DFT results

* reaction CH4* → CH3* + H* on Al-terminated θ-CuAl2(001) precovered with 8.2 CH3 per nm², in-plane cell area 1.46 nm²: harmonic transition-state theory on RPBE//rev-vdW-DF2 (remark: the surface itself rearranges; the layer rearranges into a higher form than its reference, and a lower one may exist) log10 of the backward rate constant in s⁻¹ (300 °C, per site at unit coverages) 1.2
* the reaction HCl* → Cl* + H* on N/Ti-terminated TiN(100): harmonic transition-state theory on RPBE//rev-vdW-DF2 (remark: no saddle, as the path falls straight to the products; a reactant or product has no intact minimum) log10 of the backward rate constant in s⁻¹ (300 °C, per site at unit coverages) 3.2